Calculated properties

Compound	Symmetry	Functional	Average Cl-site bond length (2 nearest neighbors) [angstrom]
monoclinic Mg2BN2Cl	C2/c	HSE06 hybrid DFT	2.478